Calculated properties

Within rev-vdW-DF2, Pd substituting for one Ni atom at a depth of 4.3 Å in Al-terminated NiAl(100) is found to have a h_Pd above the clean-surface top atomic plane of -4.26 Å, an off-site displacement of Pd of 0.04 Å, a Pd–Al nearest-neighbour distance of 2.56 Å, a Pd–Ni nearest-neighbour distance of 2.88 Å, a Bader charge of the palladium atom of -2.09 e and a largest atomic displacement in the host lattice of 0.12 Å.

Pd in place of one Rh atom 1.2 Å below the Rh(110) surface was studied in rev-vdW-DF2, where its h_Pd above the clean-surface top atomic plane equals -1.17 Å, its off-site displacement of Pd equals 0.03 Å, its Pd–Rh nearest-neighbour distance equals 2.65 Å, its Bader charge of the palladium atom equals -0.09 e and its largest atomic displacement in the host lattice equals 0.05 Å.